Calculated properties

aluminum impurity at the CSL Σ9 (221)[1$\bar{1}$0] symmetric tilt boundary in fcc copper, one solute atom per 0.77 nm² by r²SCAN (remark: only its sign was checked against measurements) → Δ(2γ_int) per solute atom in the Rice-Wang model, solute at its most stable site on either fracture surface (negative = embrittling) -0.13 eV, change in the Griffith work of interfacial separation due to the solute (most stable site on either fracture surface) -0.03 J m⁻²
reaction Ru(dmpd)* → Ru(CH3C(CH)CHC(CH2)CH3)* + H* on Ru(0001), dmpd: 2,4-dimethylpentadienyl by optB88-vdW//rev-vdW-DF2 (remark: this method puts whole depositions too far uphill) → energy change of the surface reaction, each species adsorbed on its own -0.30 eV
the gas-phase reaction AuMe(py) → AuMe + pyridine, py: pyridine by a collision-limit estimate on ωB97M(2)//PBE0-D3(BJ) (remark: not checked against measurements) → upper-bound log10 k(p→∞) at 200 °C, with k in s⁻¹ 1.8, upper-bound log10 k(p→∞) at 300 °C, with k in s⁻¹ 4.6, upper-bound log10 k(p→∞) at 400 °C, with k in s⁻¹ 6.5
low-density amorphous InGaZnO$_{4}$ (5.53 g/cm³), O atom (of a hydroxyl; neighbours Zn at 2.05 Å (which has 5 O), In at 2.22 Å (6 O), In at 2.25 Å (6 O); H at 0.967 Å; 0.97 Å from the defect) at interstitial H (charge +1; as a hydroxyl; nearest metals Zn at 2.6 Å, In at 2.7 Å, In at 2.8 Å, Ga at 3.2 Å and Ga at 3.2 Å) by HSE06 ΔSCF on r2SCAN geometries (remark: a learned potential made the glass; includes a lasting rearrangement of the glass; without the cell's charged background, about 0.2 eV higher per unit of positive charge) → O 1s chemical shift in binding energy, referenced to the average of all O sites in the defect-free film 1.39 eV